At the HISS level, the AsBiS$_{3}$ (010) surface in Pnma (film 3.8 angstroms in thickness) shows a calculated band gap E$_{g}$ of 3.3 eV.
According to HISS, CdF$_{6}$K$_{2}$Na in I4/m has a calculated band gap E$_{g}$ of 0.0 eV.
At the LDA level, a (10$\bar{1}$1) surface slab of B$_{2}$Mg (with a thickness of about 11 Å) shows a calculated band gap E$_{g}$ of 0.0 eV.
At the HISS level, Mg$_{2}$Pd$_{9}$W in P4/mmm shows a calculated band gap E$_{g}$ of 0.0 eV.
At the HSE06+D3(BJ) level, Al$_{2}$Se$_{3}$ in P3m1 shows a calculated band gap E$_{g}$ of 2.2 eV. As measured, Al2Se3 (defect wurtzite, P63mc) has a band gap of 3.1 eV (300 K).
According to HSE06, the CuGaSe$_{3}$Zr (110) surface in Cmcm (film 10.8 angstroms in thickness) has a calculated band gap E$_{g}$ of 1.4 eV.
According to HSE06, the ordered PbSnSe$_{0.5}$Te$_{1.5}$ (010) surface in C2/m (film 4.4 angstroms in thickness) has a calculated band gap E$_{g}$ of 1.4 eV.
At the HSE06 level, the FeNaP (100) surface in P4/nmm (film 11.3 angstroms in thickness) shows a calculated band gap E$_{g}$ of 0.0 eV.